Calculated properties

Compound  System  Functional  Heat of solution of Ge on Si's site [eV]  Heat of solution of Ge on Si's site at saturation [eV]  Change of volume by one atom of Ge on Si's site [Å³]
tetragonal WSi₂  isolated Ge impurity  r²SCAN  0.35  0.35  2.5